Calculated properties

MgAg3, (0001)-cut slab, with a thickness of about 7 Å by hybrid DFT (HSE06) -> DOS within ~0.2 eV of EF 0.346 states/eV per atom
Ti6GaSi in P-6m2, No. 187, neutral gallium-on-titanium antisite defect (site 1 of 2), 24-atom simulation cell, with respect to the elemental phases by optB88-vdW (remark: doubtful: it includes the strain energy of another functional's geometry) -> defect formation enthalpy ΔHf 0.13 eV